{"compound": "triclinic C26H38CuN4O8", "space_group": "No. 1", "method": "r²SCAN+rVV10", "ΔE to next VB (same spin) [eV]": 0.85, "absolute energy difference between the majority- and minority-spin VBMs [eV]": 0.58}
{"compound": "monoclinic KNaTl2I4", "space_group": "No. 10", "method": "r²SCAN+rVV10", "formation energy from the elements [eV/atom]": -1.13}
{"compound": "tetragonal CaCd4O5", "space_group": "No. 87", "method": "r2SCAN", "closest Cd–O contact distance [Å]": 2.33, "closest Ca–O contact distance [Å]": 2.37}
{"compound": "monoclinic Na3Li2PuO6", "space_group": "No. 12", "method": "r²SCAN+U", "size of the spin moment per plutonium atom with spin-orbit interaction included [μ_B]": 1.15, "net μ_spin (SOC) [μB per formula unit]": 0.97}
{"compound": "triclinic C24H16N8O12", "space_group": "No. 2", "method": "r²SCAN+rVV10", "number of electrons in occupied 2p states per C atom": 2.6, "mean energy of the filled carbon 2p states measured from the valence band edge [eV]": -5.19, "number of electrons in occupied 1s states per H atom": 0.6, "mean energy of the filled hydrogen 1s states measured from the valence band edge [eV]": -6.14, "number of electrons in occupied 2p states per O atom": 4.5, "mean energy of the filled oxygen 2p states measured from the valence band edge [eV]": -3.67}
{"compound": "monoclinic Nb2V3Mo6", "space_group": "No. 12", "method": "r2SCAN", "mean Bader atomic volume of niobium [Å³]": 15.9, "mean Bader atomic volume of vanadium [Å³]": 11.7, "mean Bader atomic volume of molybdenum [Å³]": 17.0}
{"compound": "hexagonal PrCuSn", "space_group": "No. 194", "method": "r2SCAN", "unscreened Drude ħω_p [eV]": 2.65, "lowest principal unscreened plasma frequency [eV]": 1.77, "lowest volume plasmon energy E_p [eV]": 12.94, "−Re(ε)/Im(ε) at a wavelength of 633 nm": 0.05, "solar absorptance α_s (opaque) [%]": 50, "luminous transmittance of a 10 nm thick film [%]": 42}
{"compound": "La4Au2O", "space_group": "Cmce", "method": "r2SCAN", "V/N [Å^3/atom]": 27.2}